Calculated properties

rhombohedral Ag3F3O3Te in R3, rhombohedral by r²SCAN+rVV10 (remark: doubtful) => hole effective mass (harmonic mean over directions) 1.404 m0